Simulation summary

rev-vdW-DF2 predicts that WCl5 adsorbed on bare Al(111) (coverage 0.91 per nm², intact) has a shortest bond from adsorbate W to surface Al of 2.62 Å.